{"compound": "orthorhombic Hg3Se2Te", "space_group": "Imm2", "method": "PET-MAD-S 1.6 (machine-learned potential)", "compression modulus [GPa]": 43}
{"compound": "Nb2W2CN", "space_group": "I-4m2", "method": "DFT (PBEsol)", "compression modulus [GPa]": 302}
{"compound": "monoclinic Y4CaSe7", "space_group": "Cm", "method": "r2SCAN meta-GGA", "compression modulus [GPa]": 62}
{"compound": "tetragonal YSrSi4", "space_group": "I-4m2", "method": "DFT (PBEsol)", "compression modulus [GPa]": 72}
{"compound": "tetragonal rhodium aluminide", "space_group": "P4/mmm", "method": "PET-OMAD-S (machine-learned potential)", "compression modulus [GPa]": 190}
{"compound": "BaMgAsBr", "space_group": "P4/nmm", "method": "vdW-DF2", "compression modulus [GPa]": 29}
{"compound": "orthorhombic bismuth oxytelluride", "space_group": "Fmmm", "method": "r2SCAN meta-GGA", "compression modulus [GPa]": 80}
{"compound": "orthorhombic aluminum vanadate", "space_group": "Cmcm", "method": "PET-OMAD-S (machine-learned potential)", "compression modulus [GPa]": 110}